Computed values

the zirconium palladium gallium antimonide Zr2Pd2GaSb (space group I-42d) was studied in r2SCAN, where its electrons per atom (filled shells, Zr 4d) equals 2.9, its band centre from the valence band top (filled shells, Zr 4d) equals -2.08 eV, its electrons per atom (filled shells, Pd 4d) equals 9.1, its band centre from the valence band top (filled shells, Pd 4d) equals -3.93 eV, its electrons per atom (filled shells, Ga 4s) equals 1.2 and its band centre from the valence band top (filled shells, Ga 4s) equals -6.08 eV. Within r2SCAN, Mg4CuGa5 (space group I4) is found to have an electrons per atom (filled shells, Cu 3d) of 9.7, a band centre from the Fermi level (filled shells, Cu 3d) of -3.71 eV, an electrons per atom (filled shells, Ga 4s) of 1.3, a band centre from the Fermi level (filled shells, Ga 4s) of -6.15 eV, an electrons per atom (filled shells, Ga 4p) of 2.7 and a band centre from the Fermi level (filled shells, Ga 4p) of -3.08 eV. Within r2SCAN, the gadolinium molybdenum nitride GdMoN3 (space group C2/c) is found to have an electrons per atom (filled shells, N 2p) of 4.0 and a band centre from the valence band top (filled shells, N 2p) of -2.25 eV. C11H19N3O6 (space group P-1) was studied in r²SCAN+rVV10, where its electrons per atom (filled shells, N 2p) equals 3.6 and its band centre from the valence band top (filled shells, N 2p) equals -5.53 eV.